DFT results

At the RPBE ΔSCF on r2SCAN+rVV10 geometries level, a surface Ru atom (bonded to O and 9 Ru, and to Mo of the adsorbate; 1.2 Å below the adsorbate-free surface's top heavy atom; one of 2 alike) beside reacted Mo(C6H6)2 (split into C6H6Mo (on O and Ru) and C6H6 (with no bond to the surface)) on Ru(0001) with one hcp-bound O atom per four top-layer Ru atoms (2×2 periodicity) (surface concentration Γ = 0.99 nm⁻²) (remark: its lab check passed, but had no case like this; other products may be lower) shows an E_B(Ru 3d5/2) (E_F = 0, calibrated to one experimental line) of 280.07 eV and a Ru 3d5/2 BE shift from the substrate signal of 0.08 eV.